{"compound": "clean GaAs(110) surface", "system": "surface As atom (bonded to Ga, and to N of the adsorbate; 0.1 Å above the adsorbate-free surface's top heavy atom) beside reacted NF3 (split into FN (on As and Ga) and 2 × F (on Ga)), coverage 0.74 per nm²", "method": "r2SCAN+rVV10", "remark": "other products may be lower", "internuclear distance of the arsenic-gallium bond [Å]": 2.49, "As–N bond length to the adsorbate [Å]": 1.77}